Simulation summary

A substitutional Y impurity at the Hf site paired with a substitutional Mg impurity at the Hf site in m-HfO2 (charge 0, spin 1/2, about C1 symmetry, nucleus: Hf with 7 O at 2.05 to 2.29 Å, 2.29 Å from the atom with the most spin) was studied in PBEsol on HSE06 geometries, where its net spin within the atom's Voronoi cell equals -0.004 electrons.